First-principles data

Si–Si bond breaking by HF attack on SiH₂(OH)-SiH₂SiH₃ in water (cluster model for Si), 3 extra explicit H2O, [etchant] = 1 M, associative pathway; DLPNO-CCSD(T)/CBS//B3LYP-D4 plus ωB97M-V/SMD solvation (remark: this method missed its lab check; the change with temperature is unreliable); log10 of the Eyring rate per bond in s⁻¹ (80 °C, 1 mol/L of etchant): -1.4
Ge–H bond cleavage in the germanium cluster model Ge(GeH₃)(OH)₂-H by OH⁻ in aqueous solution, 3 extra explicit H2O, [etchant] = 1 M, associative pathway; r²SCAN-D4/SMD//B3LYP-D4 (remark: this method missed its lab check; the change with temperature is unreliable; ωB97M-V's barriers for Ge and SiGe are far above those from measured etch rates); log10 of the Eyring rate per bond in s⁻¹ (80 °C, 1 mol/L of etchant): -1.4
Si–Si bond oxidation in Si(OH)₃-SiH₃ (Si cluster model) by aqueous ClO⁻, extra explicit H2O: 3, etchant: 1 mol/L, mechanism: one-step oxidation; ωB97M-V/C-PCM//B3LYP-D4 (remark: this method missed its lab check; the change with temperature is unreliable); log10 of the Eyring rate per bond in s⁻¹ (80 °C, 1 mol/L of etchant): 6.1
the aqueous oxidation of the Si-H bond of Si(GeH3)(SiH3)(OH)-H (a cluster model of SiGe) by HO2⁻, 3 further explicit waters, etchant at 1 mol/L, multistep oxidation; LC-ωPBE-D3(BJ)/SMD//B3LYP-D4 (remark: this method missed its lab check; the change with temperature is unreliable); log10 of the Eyring rate per bond in s⁻¹ (80 °C, 1 mol/L of etchant): -0.4
attack of two HF molecules in water that cleaves the Si–O bond of Si(OSiH₃)₃-OH (a molecular model of SiO₂), reactants plus 3 explicit H2O, preformed etchant complex conc. 1 M, associative mechanism; LC-ωPBE-D3(BJ)/SMD//B3LYP-D4 (remark: this method missed its lab check; the change with temperature is unreliable); log10 of the Eyring rate per bond in s⁻¹ (80 °C, 1 mol/L of preassociated etchant): 0.5
Ti–O bond cleavage in Ti(OH)₂F-OTi(OH)₃ (a cluster model of TiO₂) by F⁻ in aqueous solution, plus 3 explicit H2O, etchant conc. 1 M, route beginning with attachment of the incoming group to the metal; r²SCAN-D4/SMD//B3LYP-D4 (remark: this method missed its lab check; the change with temperature is unreliable; the metal has fewer neighbors than in many solids, so may react far more easily than its film; the metal may hold too few waters; ωB97M-V's barriers on metals are below measured ones; forms with a further bridge, which can be much lower, were left out); log10 of the Eyring rate per bond in s⁻¹ (80 °C, 1 mol/L of etchant): 6.6
aqueous cleavage of the Si-F bond of Si(OSiH3)2(OH)-F (a cluster model of fluorinated SiO2) by acid hydrolysis with H3O⁺, 3 extra explicit H2O, [etchant] = 1 M, associative pathway; ωB97M-V/C-PCM//B3LYP-D4 (remark: this method missed its lab check; the change with temperature is unreliable; probably too high, as the hydronium must stay beside the bond); log10 of the Eyring rate per bond in s⁻¹ (80 °C, 1 mol/L of etchant): -2.7; log10 of the Eyring rate per bond in s⁻¹ (160 °C, 1 mol/L of etchant): -1.6
the aqueous cleavage of the Si-O bond of Si(CH3)3-OSi(OH)3 (a cluster model of a silylated oxide or low-k film) by HF with H3O⁺, 3 further explicit waters, etchant at 1 mol/L, its parts already together, direct path with no adduct; r²SCAN-D4/SMD//B3LYP-D4 (remark: this method missed its lab check; the change with temperature is unreliable); log10 of the Eyring rate per bond in s⁻¹ (80 °C, 1 mol/L of preassociated etchant): -2.9
H₂SO₄-aided reaction of Si(NH₂)₂F-NHSiH₃ (SiN cluster model) with liquid water to break the Si-N bond, reactants plus 3 explicit H2O, preformed etchant complex conc. 1 M, associative mechanism; ωB97M-V/C-PCM//B3LYP-D4 (remark: this method missed its lab check; the change with temperature is unreliable; probably overstates the barrier, as another protonated group would leave first; ωB97M-V's Si-N barriers are far below those from measured etch rates); log10 of the Eyring rate per bond in s⁻¹ (80 °C, 1 mol/L of preassociated etchant): -0.8; log10 of the Eyring rate per bond in s⁻¹ (160 °C, 1 mol/L of preassociated etchant): 1.7
the aqueous cleavage of the Si-O bond of Si(OH)3-OH by NH2O⁻, 3 further explicit waters, etchant at 1 mol/L, associative path; ωB97M-V/C-PCM//B3LYP-D4 (remark: this method missed its lab check; the change with temperature is unreliable); log10 of the Eyring rate per bond in s⁻¹ (80 °C, 1 mol/L of etchant): 2.3
aqueous cleavage of the Si-Si bond of SiH2(OH)-SiH2PH2 (a cluster model of phosphorus-doped silicon) by OH⁻, 3 extra explicit H2O, [etchant] = 1 M, associative pathway; r²SCAN-D4/SMD//B3LYP-D4 (remark: this method missed its lab check; the change with temperature is unreliable); log10 of the Eyring rate per bond in s⁻¹ (80 °C, 1 mol/L of etchant): 4.6
the aqueous cleavage of the Si-Si bond of Si(GeH3)(SiH3)(OH)-SiH3 (a cluster model of SiGe) by OH⁻, 3 further explicit waters, etchant at 1 mol/L, associative path; ωB97M-V/C-PCM//B3LYP-D4 (remark: this method missed its lab check; the change with temperature is unreliable); log10 of the Eyring rate per bond in s⁻¹ (80 °C, 1 mol/L of etchant): 5.5